{"formula": "CHC(O)CHC(O)O* dissociation to CC(O)CHC(O)O* + H* at the (111) surface of platinum", "xc": "harmonic transition-state theory on r2SCAN+rVV10//rev-vdW-DF2", "remark": "the same calculation in rev-vdW-DF2 missed its lab check on barriers", "log10 of the forward rate coefficient in s⁻¹ at 200 °C": 5.5, "log10 of the forward rate coefficient in s⁻¹ at 300 °C": 6.8, "log10 of the forward rate coefficient in s⁻¹ at 400 °C": 7.8, "lg(k_rev/s⁻¹) at 300 °C, site-normalised, unit coverages": 4.7}
{"formula": "a-InGaO (In:Ga = 1:1)", "case": "O atom (bonded to 1 In and 2 Ga; 3.45 Å from the defect) at interstitial H (charge +1; as a hydroxyl; nearest metals Ga at 2.4 Å, Ga at 2.5 Å, In at 2.6 Å, In at 2.6 Å and In at 2.7 Å)", "xc": "r²SCAN", "remark": "such values missed their lab check; a learned potential made the glass", "electric quadrupole coupling constant C_Q of the O-17 nucleus [MHz]": 5.89, "electric field gradient asymmetry parameter": 0.19}
{"formula": "polar orthorhombic (Pca21) Hf0.5Zr0.5O2 with Y on 12.5% of the cation sites and Mo on 6.25% of the cation sites", "case": "cell and ions relaxed to zero stress, single Hf13Zr13Y4Mo2O64 SQS cell", "xc": "r2SCAN+rVV10", "effective coordination number of molybdenum": 5.1, "mean bond distance of Mo to its bonded neighbours [Å]": 1.900, "effective coordination number of oxygen": 3.2, "mean bond distance of O to its bonded neighbours [Å]": 2.119}
{"formula": "rearranged amorphous Si3N4 with F and NH", "case": "one impact of a neutral 35 eV Ar atom, normal incidence, aimed at a point 0.1 Å from the middle of the widest gap between the top atoms, trajectory passing 0.24 Å from H 1.7 Å below the top and 0.37 Å from N 2.5 Å below the top, slab at 0 K, depth measured down from the host's highest atom, negative above it", "xc": "r2SCAN molecular dynamics", "remark": "one trajectory, not a mean; a learned potential made the glass", "potential energy change at 32.4 fs [eV]": 14.83, "potential energy change at 44.7 fs [eV]": 19.43, "potential energy change at 80.7 fs [eV]": 21.03, "potential energy change at 142.8 fs [eV]": 17.74, "potential energy change at 193.9 fs [eV]": 15.19, "potential energy change at 227.1 fs [eV]": 14.63}
{"formula": "amorphous In-Ga-Zn oxide (In:Ga:Zn = 3:1:1)", "case": "O atom (bonded to 2 In and 1 Ga; 2.87 Å from the defect) at an O vacancy (charge +2; the missing O was bonded to 3 In and 1 Zn; nearest metals In at 2.2 Å, In at 2.4 Å, Zn at 2.7 Å, In at 2.7 Å and Zn at 2.9 Å)", "xc": "r²SCAN", "remark": "such values missed their lab check; a learned potential made the glass", "electric quadrupole coupling constant C_Q of the O-17 nucleus [MHz]": -4.07, "electric field gradient asymmetry parameter": 0.55}
{"formula": "splitting of HfH(NH2)* into HfH* + NH2* on the mixed hafnium/nitrogen-terminated HfN(100) surface", "xc": "optB88-vdW//rev-vdW-DF2", "remark": "this method puts whole depositions too far uphill", "reaction energy for separately adsorbed reactants and products [eV]": 1.28}
{"formula": "tetragonal NbAl3", "sg": "#139", "case": "In replacing Al, lowest-energy inequivalent site, rich limits bounded by the elemental phases or spontaneous vacancy formation, competing compounds not considered", "xc": "r²SCAN", "remark": "not checked against measurements", "defect formation energy of dissolved In, Nb-rich chemical potentials, bulk In reference [eV]": 0.31, "defect formation energy of dissolved In, Al-rich chemical potentials, bulk In reference [eV]": 0.95}
{"formula": "2×1-reconstructed (100) face of silicon with each row consisting of identically oriented OH–Si–Si–H dimers", "case": "band of the bend of OH bonded to Si (mixed with the Si-O stretch of OH bonded to Si; motion of the slab's own bonds; one mode per cell) at the reacting site after the step O-H* + O-MoO2Cl* → (O)2MoO2* + HCl (earlier: MoO2Cl2 binds at O-H and loses Cl as HCl), slab model with a cell area of 1.2 nm²", "xc": "r2SCAN+rVV10", "remark": "the product may have lower forms", "proportion of the band due to the named motion [%]": 63}
{"formula": "aqueous cleavage of the Hf-O bond of Hf(OH)3-OZr(OH)3 (a cluster model of doped or mixed HfO2) by water", "case": "3 extra explicit H2O, pure water, hydrolysis reaction", "xc": "r2SCAN-D4/SMD//B3LYP-D4", "remark": "this method missed its lab check; includes the metal's uptake of water; the metal may hold too few waters; forms with a further bridge, which can be much lower, were left out", "Gibbs free energy of association of the separated reactants into the reactant complex at 25 °C [kJ/mol]": -93.1, "Gibbs free energy of activation for Hf–O bond cleavage at 25 °C relative to the separated reactants [kJ/mol]": -46.1, "Gibbs free energy change from the separated reactants to the product complex at 25 °C [kJ/mol]": -60.8}
{"formula": "4H-SiC", "case": "pair made of Sc replacing Si and vanadium replacing Si, 4H polytype, charge +1, spin 1/2, on the quasi-cubic site of Si and the quasi-cubic site of Si, about C1 symmetry, nucleus: C with 4 Si at 1.88 to 1.90 Å, 2.81 Å from the atom with the most spin, the higher in isotropic coupling's size of 2 such", "xc": "r2SCAN on HSE06 geometries", "remark": "in a test radical the isotropic part was over 25% off the all-electron value", "isotropic ¹³C hyperfine coupling constant [MHz]": 18.8, "¹³C anisotropic hyperfine parameter b (A∥ = a + 2b) [MHz]": 8.66}
{"formula": "α-cristobalite SiO2(101) with 4.9 single silanols per nm²", "case": "reaction O-Mn(EtCp)* + H2O → O-Mn(OH)* + EtCpH (co-reactant's ligand exchange; following O-H* + Mn(EtCp)2 → O-Mn(EtCp)* + EtCpH; the grafted Mn is bonded to one O and one OH of the surface), 1.63 nm² cell", "xc": "ωB97M-V//r2SCAN+rVV10", "remark": "not checked against measurements", "precursor-state adsorption energy before reaction (negative = bound) [eV]": -0.80, "net reaction energy including product desorption, from separated reactants to separated products [eV]": 0.20, "pre-desorption reaction energy, from separated reactants to adsorbed products [eV]": -0.63, "E_des (product) [eV]": 0.83}
{"formula": "hexagonal WC", "sg": "#187", "case": "interstitial Cl (Cl_i) diffusion, host C pushed off its site and replaced by Cl in the relaxed initial state", "xc": "r2SCAN+rVV10 on rescaled r2SCAN geometries", "remark": "not checked against measurements; the small cell strains the interstitial, raising its energy; the small cell strains the saddle, raising its energy; a lower path may have been missed", "classical energy barrier to three-dimensional migration (no ZPE) [eV]": 4.91, "migration energy Em for three-dimensional diffusion including r2SCAN ZPE [eV]": 4.90}
{"formula": "H_i in a-In-W-O (In:W = 5:1)", "case": "charge state +1, H forms a hydroxyl on an O with three In neighbours (2.20, 2.22, 2.48 Å), nearest other O 1.88 Å from H", "xc": "r²SCAN", "remark": "a learned potential made the glass; this method's wavenumbers just missed their lab check", "harmonic ν(O-H) [cm^-1]": 3490, "r(O–H) [Å]": 0.979, "H Bader charge [e]": 0.61}
{"formula": "reaction 2 Cu(s) + Cu(P(CH3)3)(acac)(g) → Cu3P(s) + 3 C(s) + CO2(g) + 4 CH4(g)", "case": "acac: acetylacetonate", "xc": "rev-vdW-DF2", "remark": "this method missed its lab check, putting depositions too far uphill", "reaction energy without zero-point or thermal corrections [eV]": -2.34, "Gibbs free energy of reaction at 200 °C and 1 bar partial pressure of each gas [eV]": -4.97, "Gibbs free energy of reaction at 300 °C and 1 bar partial pressure of each gas [eV]": -5.47, "Gibbs free energy of reaction at 400 °C and 1 bar partial pressure of each gas [eV]": -5.94}
{"formula": "a-InZnO (In:Zn = 1:1)", "case": "H atom (of a hydroxyl; nearest O at 0.974 and 2.14 Å; its O has Zn at 2.04 Å (which has 4 O), Zn at 2.12 Å (4 O), In at 2.36 Å (5 O)) at interstitial H (charge -1; as a hydroxyl; nearest metals Zn at 2.3 Å, Zn at 2.5 Å, In at 2.8 Å, Zn at 3.3 Å and In at 3.3 Å)", "xc": "LAK on r2SCAN geometries", "remark": "such values missed their lab check, which had only other elements; a learned potential made the glass; it may ionize in a larger cell; metals trap two of the electrons, and in HSE06 such forms are almost never as stable as charge +1", "²H quadrupole coupling constant C_Q [MHz]": 0.279, "electric field gradient asymmetry parameter": 0.05}
{"formula": "AlN", "case": "pair made of C replacing N and Mg replacing Al, most stable geometry for each charge state", "xc": "r²SCAN", "remark": "the pair may not be bound; not checked against measurements", "lowest eigenvalue of the elastic dipole tensor in charge state -2, with the Fermi level at the VBM (positive for lattice expansion) [eV]": -4.3, "intermediate principal value of the elastic dipole tensor (positive = expansive) for charge state -2, Fermi level at the VBM [eV]": 22.4, "P_max(q = -2, EF = E_VBM), largest eigenvalue of the elastic dipole tensor (positive = expansion) [eV]": 22.4}
{"formula": "an extra B atom in amorphous TiN", "case": "in one cell, at the most stable site, with nearby atoms N 1.48, Ti 2.23, Ti 2.43, Ti 2.44, Ti 2.48, Ti 2.58, Ti 2.63, Ti 2.67, Ti 2.83 Å away, without zero-point energy", "xc": "r²SCAN", "remark": "not checked against measurements; a learned potential made the glass", "per-atom solution energy at the ground-state site, relative to α-rhombohedral boron [eV]": -0.38}
{"formula": "Zr replacing Al near the interface of an amorphous ZrO2 layer on amorphous Al2O3", "case": "1.0 Å into the amorphous Al2O3 from interface 1, at a site bonded to 5 O, Fermi level at the VBM of amorphous ZrO2, against hcp Zr and fcc Al", "xc": "r²SCAN", "remark": "one site in one model; not converged with the cell's size; not checked against measurements", "formation energy, charge state -1 [eV]": 4.19}
{"formula": "fluorinated bixbyite In2O3(111) with 3.4 F/nm²", "case": "ligand transfer F* + Hacac → acac* + HF, which hands acac to a top In atom (originally bonded to 3 O and 3 F), in-plane supercell area: 1.78 nm2", "xc": "r2SCAN+rVV10", "remark": "not checked against measurements; the ligand ends on another atom", "reaction energy ΔE = E(separated products) − E(separated reactants) [eV]": -0.24}
{"formula": "hydrogen interstitial near the interface between orthorhombic Hf0.5Zr0.5O2(100) and amorphous Al2O3", "case": "1.4 Å into the amorphous Al2O3 from interface 1, bonded to 1 O at charge +1, bonded to 1 Hf + 1 Zr at charge -1, Fermi level at the VBM of orthorhombic Hf0.5Zr0.5O2, against H2 molecules", "xc": "HSE06", "remark": "one site in one model; the H stays a proton, with its electrons on the stack's own atoms; not checked against measurements", "formation energy, charge state 0 [eV]": 1.52}
{"formula": "bond-breaking step HCHO* → HCO* + hydrogen adatom on iridium (111) with a preadsorbed PF3 density of 2.9 nm⁻²", "case": "periodic surface cell of 1.03 square nanometres", "xc": "rev-vdW-DF2", "remark": "this method missed its lab check on clean surfaces' barriers; the saddle is mainly another motion than the bond's breaking; the clean surface's value is doubtful", "change in transition-state energy from the clean surface, with both energies relative to the gas [eV]": -0.04}
{"formula": "an As dangling bond (backed by one As, one Ga and one In) near the interface of Al2O3 on As-terminated In0.5Ga0.5As(001)", "case": "1.4 Å into the In0.5Ga0.5As from interface 2, the lower As-terminated (001) face of In0.5Ga0.5As against Al2O3, total charge 0, reaction: among the atoms of As-H + HCl, a step that breaks As-H, As-H and Ga-As and forms As-As and H-H", "xc": "HSE06", "remark": "one path at one site in one model; not checked against measurements", "IS energy vs. isolated neutral passivated site + HCl(g) [eV]": -0.52, "E_final − [E(isolated neutral passivated site) + E(HCl, gas)] [eV]": 0.54}
{"formula": "interstitial H near the HfO2/Ge(001) interface", "case": "1.2 Å into the Ge from interface 2, the lower (001) face of Ge against HfO2, bonded to 1 O at charge +1, bonded to 1 O at charge -1, Fermi level at the VBM of Ge, against H2 molecules", "xc": "HSE06", "remark": "one site in one model; includes a wider rearrangement of the stack; not checked against measurements", "formation energy, charge state 0 [eV]": 0.71}
{"formula": "antiferrodistortive SrTiO3", "case": "Mn replacing Ti, charge -1, spin 2, about C1 symmetry, nucleus: Ti with 6 O at 1.80 to 2.05 Å, 3.89 Å from the atom with the most spin", "xc": "HSE06", "remark": "some of the distortion may be the host's own", "spin-up minus spin-down electron count in the atom's Voronoi cell [electrons]": 0.023, "site-projected net spin of s character (PAW sphere) [electrons]": 0.001, "atomic p spin population ρp (PAW sphere) [electrons]": 0.001, "d contribution to the site's PAW-sphere spin magnetisation [electrons]": 0.024}